DFT results

non-crystalline In$_{0.18}$Ge$_{0.23}$Te$_{0.07}$Se$_{0.52}$
functional: r²SCAN with HSE06's shift
remark: a learned potential made the glass
refractive index at 1550 nm: 3.037

amorphous Sn13Se87
functional: r²SCAN with HSE06's shift
remark: a learned potential made the glass
refractive index at 1550 nm: 2.703

non-crystalline Ge$_{0.13}$As$_{0.13}$Se$_{0.74}$
functional: r²SCAN with HSE06's shift
remark: a learned potential made the glass
refractive index at 1550 nm: 2.596

non-crystalline Ge$_{0.31}$Sb$_{0.34}$Te$_{0.35}$
functional: r²SCAN with HSE06's shift
remark: a learned potential made the glass
refractive index at 1550 nm: 5.149

amorphous As8Se86S6
functional: r²SCAN with HSE06's shift
remark: a learned potential made the glass
refractive index at 1550 nm: 2.672

non-crystalline Ge$_{0.09}$Se$_{0.8}$S$_{0.11}$
functional: r²SCAN with HSE06's shift
remark: a learned potential made the glass
refractive index at 1550 nm: 2.497

non-crystalline Si$_{0.05}$As$_{0.14}$Te$_{0.81}$
functional: r²SCAN with HSE06's shift
remark: a learned potential made the glass
refractive index at 1550 nm: 4.514

non-crystalline As$_{0.3}$Te$_{0.56}$Se$_{0.14}$
functional: r²SCAN with HSE06's shift
remark: a learned potential made the glass
refractive index at 1550 nm: 4.381

non-crystalline Sb$_{0.21}$Te$_{0.59}$S$_{0.2}$
functional: r²SCAN with HSE06's shift
remark: a learned potential made the glass
refractive index at 1550 nm: 4.546

non-crystalline Ge$_{0.27}$As$_{0.18}$Te$_{0.55}$
functional: r²SCAN with HSE06's shift
remark: a learned potential made the glass
refractive index at 1550 nm: 4.289